Calculated properties

Within r²SCAN-L, the (11-20) surface plane of ordered Ga0.4Al0.6P (R3m) (7.7-Å-thick slab) is found to have an ionization potential of 5.72 eV.

Within HISS, the (010) surface of Y2LuScO6 (P21/c) (8.2 Å film) is found to have an electron affinity (EA) of 1.71 eV.

Within LDA, a zirconium substitutional on iron in FeGa3 (iron trigallide) (P42/mnm) (substitution level 1/8) is found to have a calculated gap between the highest occupied and lowest unoccupied levels of 0.075 eV.

Within BEEF-vdW, NbRhAs (Pnma) is found to have a density of states within about 0.4 eV of the Fermi energy of 0.723 states/eV per atom.

4Hc-tantalum diselenide was studied in HSE12, where its density of states within about 0.4 eV of the Fermi energy equals 0.514 states/eV per atom.

Cu substituting for Al in Mo3Co3Al2 (R32) (1 in 8) was studied in HSE (remark: doubtful: it includes the strain energy of another functional's geometry), where its energy of substitution equals 1.24 eV.

Within LDA, the (010) surface plane of NpPt (Cmcm) (15.4-Å-thick slab) is found to have a density of states within about 0.2 eV of the Fermi energy of 3.929 states/eV per atom, a spin polarisation in the vicinity of the Fermi level of 83.77 % and a maximum local spin moment of 3.568 μ_B.

A (100) film of InGa3 (about 8 Å thick ({110} on the underlying tetragonal axes), with Zn for the outermost Ga) was studied in AM05, where its work function equals 3.98 eV.